First-principles data

The reaction Si-H + HF → Si-F + H2 of one molecule with one Si-H bond in hydrogenated a-SiCN containing 39 atom % H (Si$_{36}$N$_{22}$C$_{28}$H$_{54}$ supercell) (single site chosen for low TS energy, bond length: 1.49 Å, attacked Si coordination: 1 H + 2 N + 1 C, leaving H coordination: 1 Si) was studied in r2SCAN+rVV10 (remark: this method missed its lab check on reaction energies; the glass is a bond-switching model), where its ΔG$_{r}$ (byproduct removed to the gas phase, T = 25 °C, p$_{i}$ = 1 bar for every gas) equals -1.67 eV, its ΔG$_{r}$ (byproduct removed to the gas phase, T = 400 °C, p$_{i}$ = 1 bar for every gas) equals -1.59 eV and its ΔG$_{r}$ (byproduct removed to the gas phase, T = 900 °C, p$_{i}$ = 1 bar for every gas) equals -1.51 eV.
The reaction Si-H + H2 → Si-H + H2 of one molecule with one Si-H bond in hydrogenated amorphous silicon nitride (SiN:H) with 20% H (modelled as Si44N62H26) (at one 1.48 Å bond picked as typical, with the attacked Si bonded to 1 H and 3 N, and the leaving H to 1 Si) was studied in r2SCAN+rVV10 (remark: this method missed its lab check on reaction energies; the glass is a bond-switching model; an exchange, so it measures only a rearrangement of the glass), where its ΔG$_{r}$ (byproduct removed to the gas phase, T = 25 °C, p$_{i}$ = 1 bar for every gas) equals 0.00 eV, its ΔG$_{r}$ (byproduct removed to the gas phase, T = 400 °C, p$_{i}$ = 1 bar for every gas) equals 0.00 eV and its ΔG$_{r}$ (byproduct removed to the gas phase, T = 900 °C, p$_{i}$ = 1 bar for every gas) equals 0.00 eV.
Within r2SCAN+rVV10, the reaction Hf-O + HCl → Hf-Cl + H-O of one molecule with one Hf-O bond in HfSiO$_{4}$ glass (one 2 Å bond chosen for a low-energy saddle point, first coordination shell 6 O around the attacked Hf and 1 Si + 1 Hf around the leaving O, whose bond angle is 164°) (remark: this method missed its lab check on reaction energies; a learned potential made the glass; other bonds change too; the search is unsure in glasses with a metal; the molecule falls apart with no barrier; the attacked bond doesn't fully break) is found to have a ΔG of reaction at 25 °C, 1 bar per gas of -0.42 eV, a ΔG of reaction at 400 °C, 1 bar per gas of 0.16 eV and a ΔG of reaction at 900 °C, 1 bar per gas of 0.89 eV.
Within r2SCAN+rVV10, the reaction Ti-O + H2O → Ti-OH + H-O of one molecule with one Ti-O bond in amorphous SrTiO3 (at one 1.8 Å bond picked for a low transition state, with the attacked Ti bonded to 5 O, and the leaving O to 1 Ti and 3 Sr at angles of 94°, 105° and 156° to the bond) (remark: this method missed its lab check on reaction energies; a learned potential made the glass; other bonds change too; the search is unsure in glasses with a metal; the molecule splits at another bond first; the attacked bond doesn't fully break) is found to have a ΔG of reaction at 25 °C, 1 bar per gas of -0.46 eV, a ΔG of reaction at 400 °C, 1 bar per gas of 0.17 eV and a ΔG of reaction at 900 °C, 1 bar per gas of 0.97 eV.
The reaction Si-Si + H2O → Si-OH + H-Si of one molecule with one Si-Si bond in SiN:H (Si-rich, amorphous, H content 13 at.%, model Si$_{52}$N$_{56}$H$_{16}$) (one typical bond, r = 2.58 Å, attacked Si with CN_N = 3 and CN_Si = 1, leaving Si with CN_N = 3 and CN_Si = 1, leaving-atom angles to the bond 100°/117°/123°) was studied in r2SCAN+rVV10 (remark: this method missed its lab check on reaction energies; the glass is a bond-switching model; other bonds change too), where its ΔG of reaction at 25 °C, 1 bar per gas equals 0.74 eV, its ΔG of reaction at 400 °C, 1 bar per gas equals 1.40 eV and its ΔG of reaction at 900 °C, 1 bar per gas equals 2.24 eV.
Within r2SCAN+rVV10, the reaction Si-O + HCl → Si-Cl + H-O of one molecule with one Si-O bond in Si$_{32}$P$_{4}$O$_{74}$ model of phosphosilicate glass with one phosphorus atom per eight silicon atoms (for cleavage of one 1.63 Å bond selected for a low transition-state energy, where the attacked Si has 4 O neighbors and the departing O has 2 Si neighbors, with an Si–O–Si angle of 137°) (remark: this method missed its lab check on reaction energies; the glass is a bond-switching model) is found to have a ΔG of reaction at 25 °C, 1 bar per gas of 1.01 eV, a ΔG of reaction at 400 °C, 1 bar per gas of 1.57 eV and a ΔG of reaction at 900 °C, 1 bar per gas of 2.28 eV.
The reaction Zn-O + H2O → Zn-OH + H-O of one molecule with one Zn-O bond in InGaZnO$_{4}$ glass (one representative scissile bond (1.89 Å), attacked Zn centre bound to 4 O, leaving-group O bound to 2 Ga and 1 Zn at 114° and 128° to the scissile bond) was studied in r2SCAN+rVV10 (remark: this method missed its lab check on reaction energies; a learned potential made the glass; other bonds change too; the search is unsure in glasses with a metal; the attacked bond doesn't fully break), where its ΔG of reaction at 25 °C, 1 bar per gas equals 0.50 eV, its ΔG of reaction at 400 °C, 1 bar per gas equals 1.14 eV and its ΔG of reaction at 900 °C, 1 bar per gas equals 1.97 eV.
Within r2SCAN+rVV10, the reaction Si-C + H2O → Si-OH + H-C of one molecule with one Si-C bond in hydrogenated a-SiCN containing 21 atom % H (Si$_{46}$N$_{32}$C$_{26}$H$_{28}$ supercell) (at one 1.92 Å bond picked as typical, with the attacked Si bonded to 1 H, 1 N and 2 C, and the leaving C to 4 Si at angles of 97°, 111° and 119° to the bond) (remark: this method missed its lab check on reaction energies; the glass is a bond-switching model; this glass's gap and easiest reactions may be those of defects) is found to have a ΔG of reaction at 25 °C, 1 bar per gas of -0.12 eV, a ΔG of reaction at 400 °C, 1 bar per gas of 0.53 eV and a ΔG of reaction at 900 °C, 1 bar per gas of 1.36 eV.
Within r2SCAN+rVV10, the reaction Si-O + NH3 → Si-NH2 + H-O of one molecule with one Si-O bond in methyl-terminated OSG (SiCOH) with Me/Si ≈ 0.67 (Si$_{27}$C$_{18}$O$_{45}$H$_{54}$ cell) (for a single site chosen for its low-energy product, bond length 1.63 Å, the Si under attack bound to 3 O and 1 C and the departing O to 2 Si at 138° to that bond) (remark: this method missed its lab check on reaction energies; the glass is a bond-switching model) is found to have a ΔG of reaction at 25 °C, 1 bar per gas of 0.58 eV, a ΔG of reaction at 400 °C, 1 bar per gas of 1.19 eV and a ΔG of reaction at 900 °C, 1 bar per gas of 1.95 eV.
The reaction Al-N + H2 → Al-H + H-N of one molecule with one Al-N bond in AlN glass (attack on the Al of one AlN4 unit, at a 1.79 Å bond selected for a low-lying product, leaving N shared by 3 Al at 107° and 136° to that bond) was studied in r2SCAN+rVV10 (remark: this method missed its lab check on reaction energies; a learned potential made the glass; other bonds change too; the search is unsure in glasses with a metal; the attacked bond doesn't fully break), where its ΔG of reaction at 25 °C, 1 bar per gas equals -0.38 eV, its ΔG of reaction at 400 °C, 1 bar per gas equals 0.14 eV and its ΔG of reaction at 900 °C, 1 bar per gas equals 0.84 eV.
The reaction Zr-O + H2O → Zr-OH + H-O of one molecule with one Zr-O bond in Zr$_{2}$Al$_{2}$O$_{7}$ glass (at a representative 2.38 Å Zr–O bond, with the attacked Zr coordinated by 7 O, and the leaving O by 1 Al and 3 Zr at 87°, 90° and 129° to that bond) was studied in r2SCAN+rVV10 (remark: this method missed its lab check on reaction energies; a learned potential made the glass; other bonds change too; the search is unsure in glasses with a metal; the molecule splits at another bond first; the attacked bond doesn't fully break), where its ΔG of reaction at 25 °C, 1 bar per gas equals 1.95 eV, its ΔG of reaction at 400 °C, 1 bar per gas equals 2.62 eV and its ΔG of reaction at 900 °C, 1 bar per gas equals 3.48 eV.
Within r2SCAN+rVV10, the reaction Si-O + H2 → Si-H + H-O of one molecule with one Si-O bond in a-SiOCN containing 11 at.% H (Si$_{40}$O$_{40}$N$_{18}$C$_{10}$H$_{14}$ cell) (at one 1.68 Å bond picked for a low transition state, with the attacked Si bonded to 2 O, 1 N and 1 C, and the leaving O to 2 Si at an angle of 153° to the bond) (remark: this method missed its lab check on reaction energies; the glass is a bond-switching model) is found to have a ΔG of reaction at 25 °C, 1 bar per gas of 1.01 eV, a ΔG of reaction at 400 °C, 1 bar per gas of 1.47 eV and a ΔG of reaction at 900 °C, 1 bar per gas of 2.09 eV.
Within r2SCAN+rVV10, the reaction Si-N + H2O → Si-OH + H-N of one molecule with one Si-N bond in Si$_{4}$O$_{5}$N$_{2}$ glass (a single 1.73 Å bond taken as typical, Si under attack has 2 Si–O and 2 Si–N bonds, leaving N bridges 3 Si with angles of 131° and 131° to the attacked bond) (remark: this method missed its lab check on reaction energies; a learned potential made the glass; the attacked bond doesn't fully break) is found to have a ΔG of reaction at 25 °C, 1 bar per gas of 0.79 eV, a ΔG of reaction at 400 °C, 1 bar per gas of 1.43 eV and a ΔG of reaction at 900 °C, 1 bar per gas of 2.25 eV.
Within r2SCAN+rVV10, the reaction Al-O + H2O → Al-OH + H-O of one molecule with one Al-O bond in HfAl$_{2}$O$_{5}$ glass (one reaction site chosen for a low transition state: 1.71 Å bond, attacked Al 4-fold coordinated by O, leaving O linked to 2 Al and 1 Hf, making angles of 123° and 128° with the bond) (remark: this method missed its lab check on reaction energies; a learned potential made the glass; other bonds change too; the search is unsure in glasses with a metal; the attacked bond doesn't fully break) is found to have a ΔG of reaction at 25 °C, 1 bar per gas of 0.55 eV, a ΔG of reaction at 400 °C, 1 bar per gas of 1.19 eV and a ΔG of reaction at 900 °C, 1 bar per gas of 2.02 eV.
The reaction Si-F + HCl → Si-Cl + HF of one molecule with one Si-F bond in fluorosilicate glass (SiOF) with 7% F (modelled as Si36F8O68) (at one 1.58 Å bond picked as typical, with the attacked Si bonded to F at 1.58, O at 1.60, O at 1.60 and O at 1.62 Å, and the leaving F to 1 Si) was studied in r2SCAN+rVV10 (remark: this method missed its lab check on reaction energies; the glass is a bond-switching model), where its ΔG$_{r}$ (byproduct removed to the gas phase, T = 25 °C, p$_{i}$ = 1 bar for every gas) equals 0.72 eV, its ΔG$_{r}$ (byproduct removed to the gas phase, T = 400 °C, p$_{i}$ = 1 bar for every gas) equals 0.72 eV and its ΔG$_{r}$ (byproduct removed to the gas phase, T = 900 °C, p$_{i}$ = 1 bar for every gas) equals 0.72 eV.